With r2SCAN+rVV10, we obtain for TlCaTmBr$_6$ (P$\bar{3}$1c, No. 163) an energy spacing of the two uppermost valence bands of 0.40 eV.

Calculations on Ag$_2$TeS$_3$ (Cc, No. 9) with r²SCAN yield an energy spacing of the two uppermost valence bands of 0.00 eV.

Calculations on Y4Si3S12 (R3c) with r²SCAN yield an energy spacing of the two uppermost valence bands of 0.00 eV.

Calculations on PrAlH$_6$ (R$\bar{3}$m, No. 166) with r²SCAN yield an energy spacing of the two uppermost valence bands of 0.11 eV.

Calculations on Hf$_3$O$_3$N$_2$ (Cmc2$_1$, No. 36) with r²SCAN yield an energy spacing of the two uppermost valence bands of 0.15 eV.

Calculations on C20H31N8O11V3Zn2 (P1) with r2SCAN+rVV10 yield an energy spacing of the two uppermost valence bands of 0.17 eV.

Calculations on half-Heusler ZrCoSb (F$\bar{4}$3m, No. 216) with r²SCAN yield an energy spacing of the two uppermost valence bands of 0.00 eV.

Calculations on avogadrite (potassium tetrafluoroborate) with r²SCAN yield an energy spacing of the two uppermost valence bands of 0.00 eV.

With r²SCAN, we obtain for PbTaNbO$_6$ (P$\bar{3}$1c, No. 163) an energy spacing of the two uppermost valence bands of 1.07 eV.

Calculations on K$_2$CdHfS$_4$ (P2/m, No. 10) with r²SCAN yield an energy spacing of the two uppermost valence bands of 0.76 eV.

Calculations on RbHgICl$_2$ (Pmmn, No. 59) with r2SCAN+rVV10 yield an energy spacing of the two uppermost valence bands of 0.17 eV.

With r²SCAN, we obtain for Tl$_2$TiTe$_3$O$_{12}$ (C2, No. 5) an energy spacing of the two uppermost valence bands of 0.00 eV.

Calculations on Ag3IF2 (C2/m) with r²SCAN yield an energy spacing of the two uppermost valence bands of 0.00 eV.

With r2SCAN+rVV10, we obtain for CsNaAgAs (P2$_1$/m, No. 11) an energy spacing of the two uppermost valence bands of 0.00 eV.

Calculations on C$_{12}$H$_9$Br$_2$O$_4$P (Pc, No. 7) with r2SCAN+rVV10 yield an energy spacing of the two uppermost valence bands of 0.00 eV.

With r2SCAN+rVV10, we obtain for Mg$_4$Te$_3$S (Pmn2$_1$, No. 31) an energy spacing of the two uppermost valence bands of 0.00 eV.

Calculations on SrAg$_2$HfF$_8$ (Pmmm, No. 47) with r²SCAN yield an energy spacing of the two uppermost valence bands of 0.19 eV.

With r²SCAN, we obtain for margarite (CaAl$_4$Si$_2$O$_{10}$(OH)$_2$) an energy spacing of the two uppermost valence bands of 0.00 eV.

Calculations on NaPb2ScO6 (R3) with r²SCAN yield an energy spacing of the two uppermost valence bands of 0.00 eV.

Calculations on CaMgSi (calcium magnesium silicide) (P4/nmm, No. 129) with r²SCAN yield an energy spacing of the two uppermost valence bands of 0.00 eV.

Calculations on In(IO3)3 (R-3) with r2SCAN+rVV10 yield an energy spacing of the two uppermost valence bands of 0.00 eV.

With r2SCAN+rVV10, we obtain for NaTlB$_2$Cl$_8$ (R$\bar{3}$, No. 148) an energy spacing of the two uppermost valence bands of 0.00 eV.

With r2SCAN+rVV10, we obtain for Ag14Mg2Te9 (P-1) an energy spacing of the two uppermost valence bands of 0.01 eV.

With r²SCAN, we obtain for CaP$_2$S$_6$ (C2/c, No. 15) an energy spacing of the two uppermost valence bands of 0.07 eV.